* Pt12 Sn3 Zr1 (P4/mmm): r²SCAN (remark: metallic, and in good metals electrons carry most of the heat) bulk over shear modulus 3.15, longitudinal sound speed 4.24 km/s, transverse sound speed 2.00 km/s, mean sound speed 2.25 km/s, Debye temperature 265 K, minimum lattice thermal conductivity 0.71 W/(m K)
* Ba1 Cu1 F5 (C2/m): r²SCAN bulk over shear modulus 1.76, longitudinal sound speed 4.46 km/s, transverse sound speed 2.53 km/s, mean sound speed 2.82 km/s, Debye temperature 352 K, minimum lattice thermal conductivity 0.93 W/(m K)
* Ba1 Ge1 Mg1 S4 (P2$_1$/m): r²SCAN+rVV10 bulk over shear modulus 1.82, longitudinal sound speed 4.30 km/s, transverse sound speed 2.42 km/s, mean sound speed 2.70 km/s, Debye temperature 278 K, minimum lattice thermal conductivity 0.61 W/(m K)
* C1 Fe1 Mn1 Sc2 Si2 (Cm): r²SCAN (remark: metallic, and in good metals electrons carry most of the heat) bulk over shear modulus 1.57, longitudinal sound speed 7.12 km/s, transverse sound speed 4.18 km/s, mean sound speed 4.63 km/s, Debye temperature 571 K, minimum lattice thermal conductivity 1.5 W/(m K)
* Cu7 Ge3 (C2/m): r²SCAN (remark: metallic, and in good metals electrons carry most of the heat) bulk over shear modulus 3.77, longitudinal sound speed 4.58 km/s, transverse sound speed 2.03 km/s, mean sound speed 2.29 km/s, Debye temperature 291 K, minimum lattice thermal conductivity 0.88 W/(m K)
* Sr4Fe6O13 (Iba2): r²SCAN+U bulk over shear modulus 2.17, longitudinal sound speed 6.32 km/s, transverse sound speed 3.37 km/s, mean sound speed 3.77 km/s, Debye temperature 481 K, minimum lattice thermal conductivity 1.3 W/(m K)
* C1b MgAgAs: r²SCAN bulk over shear modulus 2.50, longitudinal sound speed 4.31 km/s, transverse sound speed 2.20 km/s, mean sound speed 2.47 km/s, Debye temperature 267 K, minimum lattice thermal conductivity 0.64 W/(m K)
* Mo1 S8 Ta4 (P6$_3$/mmc): r²SCAN (remark: metallic, and in good metals electrons carry most of the heat) bulk over shear modulus 1.38, longitudinal sound speed 5.09 km/s, transverse sound speed 3.09 km/s, mean sound speed 3.41 km/s, Debye temperature 386 K, minimum lattice thermal conductivity 0.91 W/(m K)
* Ti2RuPt5 (Pbam): r²SCAN (remark: metallic, and in good metals electrons carry most of the heat) bulk over shear modulus 1.90, longitudinal sound speed 5.22 km/s, transverse sound speed 2.90 km/s, mean sound speed 3.23 km/s, Debye temperature 391 K, minimum lattice thermal conductivity 1.0 W/(m K)
* Cu3 Nb2 O8 (P-1): r²SCAN bulk over shear modulus 2.09, longitudinal sound speed 4.55 km/s, transverse sound speed 2.46 km/s, mean sound speed 2.75 km/s, Debye temperature 346 K, minimum lattice thermal conductivity 0.94 W/(m K)
* Mn1 Rh2 Zn1 (Fm-3m): r²SCAN (remark: metallic, and in good metals electrons carry most of the heat) bulk over shear modulus 2.24, longitudinal sound speed 5.46 km/s, transverse sound speed 2.89 km/s, mean sound speed 3.23 km/s, Debye temperature 403 K, minimum lattice thermal conductivity 1.1 W/(m K)
* Ag2 Hf1 Zn9 (R-3m): r²SCAN (remark: metallic, and in good metals electrons carry most of the heat) bulk over shear modulus 2.89, longitudinal sound speed 4.12 km/s, transverse sound speed 2.01 km/s, mean sound speed 2.25 km/s, Debye temperature 271 K, minimum lattice thermal conductivity 0.74 W/(m K)